Simulation summary

DFT-r2SCAN run on Co2Fe0.75Hf0.25Al in Fm-3m, random solid solution finished: mixing energy = 36.3 meV/atom, interaction parameter = 0.775 eV per shared site, net spin moment = 1.00 μB/atom, density = 8.07 g/cm³, volume above Vegard's law = 0.1 %
DFT-r2SCAN run on cubic Au2HfAl (110) surface in Fm-3m, terminated by Au2HfAl over Au2HfAl finished: outer atoms move out from slab middle (Au) = 0.12 Å, outer atoms move out from slab middle (Hf) = -0.12 Å, outer atoms move out from slab middle (Al) = -0.03 Å
DFT-HSE06 run on rock-salt YN in Fm-3m, N vacancy finished: transition level above valence band (+3/+2) = 0.16 eV, transition level below conduction band (+3/+2) = 0.93 eV
DFT-r2SCAN run on cubic PdAsS in P213, V_Pd^0 defect, Pd-rich limit finished: unrelaxed formation energy = 1.88 eV, change of net moment = 0.0 μB
r²SCAN+rVV10 run on hexagonal K6Na3AlSb4 (10-10) surface in P63/mmc, terminated by 4 K over 2 Na and, on the other side, terminated by Na over Al finished: mean surface energy = 0.46 J/m², filled surface states above valence top = 0.16 eV, empty surface states below conduction bottom = 0.33 eV, mean tensile surface stress averaged over directions = 0.1 N/m
DFT-r2SCAN run on LaAg8Al4 in I4/mmm, (101) surface, ending in Ag over Ag and Ag2Al2 finished: work function = 4.25 eV
DFT-r2SCAN run on monoclinic BaMn3O6 (100) surface in C2/m, terminated by 0.5 Ba (out of BaMnO) over 2 O finished: work function = 1.87 eV
r²SCAN+rVV10 run on triclinic C20H26MnN4O12S2 (011) surface in P-1, terminated by H over H2O and 2 O finished: outer atoms move out from slab middle (H) = 0.11 Å
r²SCAN+rVV10 run on cinnabar (HgS) in P3221, hole trapped by its own lattice distortion (remark: no self-trapped carrier was found) finished: trapping energy = 0.00 eV
DFT-r2SCAN run on cubic Sr6ZrO8 (210) surface in Fm-3m, terminated by O over Sr4O2, from the bulk band edges finished: ionization potential = 4.18 eV
DD-RSH-CAM run on rhombohedral BaPbF6 in R-3, Al_Pb defect (remark: further charges may be stable) finished: transition level above valence band (0/-1) = 4.00 eV, transition level below conduction band (0/-1) = 4.47 eV
r²SCAN with HSE06 band edges run on chalcopyrite ZnSiP2 in I-42d, V_Si defect, at the defect's most favorable μ limit (remark: further charges may be stable) finished: formation energy with Fermi level at valence band top (charge -4) = 9.98 eV
r²SCAN+rVV10 with HSE06 band edges run on 2H-WS2 in P63/mmc, interstitial Ru, in the growth that favours it most finished: formation energy with Fermi level at valence band top (charge +2) = 2.70 eV, formation energy with Fermi level at valence band top (charge +1) = 2.89 eV, formation energy with Fermi level at valence band top (charge 0) = 3.28 eV, formation energy with Fermi level at valence band top (charge -1) = 4.10 eV, formation energy with Fermi level at valence band top (charge -2) = 5.38 eV
DFT-r2SCAN run on rhombohedral ordered Mg0.5Hg0.5S in R3m, V_Hg^0 defect, Hg-rich limit finished: formation energy = 2.49 eV
r²SCAN+rVV10 run on orthorhombic Co2Se in Cmcm finished: volume = 15.6 Å³/atom
DFT-HSE06 run on tetragonal CdBeS2 in I-42d, Cd_S defect finished: transition level above valence band (+2/+1) = 2.23 eV, transition level below conduction band (+2/+1) = 1.29 eV, transition level above valence band (+1/0) = 2.52 eV, transition level below conduction band (+1/0) = 1.00 eV, transition level above valence band (0/-1) = 3.29 eV, transition level below conduction band (0/-1) = 0.23 eV
DD-RSH-CAM run on anatase TiO2 in I41/amd, interstitial K finished: zero phonon line (hole capture at charge 0) = 4.11 eV, relaxation energy (hole capture at charge 0) = 1.02 eV, mean phonon energy (hole capture at charge 0) = 88 meV, lower bound on the Huang Rhys factor (hole capture at charge 0) = 11.7, classical barrier to nonradiative capture (hole capture at charge 0) = 2.32 eV, emission peak if radiative (hole capture at charge 0) = 3.08 eV
r²SCAN with HSE06 band edges run on tetragonal Cu2InAlS4 in I-42m, Sn_In defect finished: emission width at 300 K (hole capture at charge 0) = 0.36 eV
DFT-r2SCAN run on β-Ga2O3, vacancy-mediated hafnium diffusion on the gallium sublattice, q=-2 (remark: r2SCAN's barrier changed by -0.35 eV from the smaller supercell to the larger, so it may not be converged in the cell's size; this method missed its lab check) finished: migration barrier (along [0 1 0]) = 2.43 eV
DFT-r2SCAN run on monoclinic ordered Hf0.5Zr0.5O2 in Pc, O_i–F_O, ordered mixed crystal (remark: the host may rearrange around F_O–O_i(+1)) finished: binding energy (positive if they attract) (F_O(+1) + O_i(0) → F_O–O_i(+1)) = 0.13 eV
DD-RSH-CAM run on InP, Na_i defect finished: transition level below conduction band (+1/0) = 0.00 eV
r²SCAN+rVV10 with HSE06 band edges run on hexagonal Rb2Zn2AsP in P-6m2, V_P defect, at the defect's most favorable μ limit (remark: further charges may be stable) finished: formation energy with Fermi level at valence band top (charge +3) = 2.26 eV, formation energy with Fermi level at valence band top (charge +2) = 1.66 eV, formation energy with Fermi level at valence band top (charge +1) = 1.56 eV, formation energy with Fermi level at valence band top (charge -1) = 4.15 eV
DFT-r2SCAN run on cubic LaAlO3 (110) surface in Pm-3m, terminated by a half layer of O over LaAlO, from the bulk band edges finished: ionization potential = 6.68 eV
DFT-r2SCAN run on tetragonal RbCuO in I4/mmm, V_Rb^0 defect, Rb-rich limit finished: unrelaxed formation energy = 2.77 eV, change of net moment = 1 μB
r²SCAN+rVV10 with HSE06 band edges run on 1T-ZrSe2, Zr_i defect, at the defect's most favorable μ limit (remark: further charges may be stable) finished: formation energy with Fermi level in mid gap = -1.54 eV
DFT-r2SCAN run on thiospinel FeRh2S4 (100) surface, terminated by 2 S over 2 Rh and, on the other side, terminated by Fe over 2 S finished: mean surface energy = 0.90 J/m², mean tensile surface stress averaged over directions = -0.2 N/m
r²SCAN+rVV10 with HSE06 band edges run on CuTiPSe5 in P-1, Cu on Ti's site, site 2i at 0.23 0.5 0.5, in the growth that favours it most (remark: further charges may be stable) finished: formation energy with Fermi level at valence band top (charge 0) = 1.33 eV, formation energy with Fermi level at valence band top (charge -1) = 1.38 eV, formation energy with Fermi level at valence band top (charge -2) = 2.10 eV, formation energy with Fermi level at valence band top (charge -3) = 3.29 eV
DFT-r2SCAN run on TaRhP in Pnma, (001) surface, ending in Ta over P finished: surface energy = 2.21 J/m2
DFT-HSE06 run on Gd3CdAlS7 in P63, (10-10) surface, ending in half a plane of Cd over S, from the bulk band edges finished: electron affinity = 2.53 eV
r²SCAN with HSE06 band edges run on fischesserite (Ag3AuSe2) (remark: only lower bounds) finished: p type limit above valence band = -0.05 eV, n type limit below conduction band = 0.12 eV
DFT-r2SCAN run on orthorhombic RbOH (110) surface in Cmc21, terminated by H over O finished: surface energy = 0.27 J/m2
r²SCAN with HSE06 band edges run on Sr2BN2F in Pnma, C on N's site, site 4c at 0.15 0.25 0.93 finished: emission width at 300 K (electron capture at charge 0) = 0.55 eV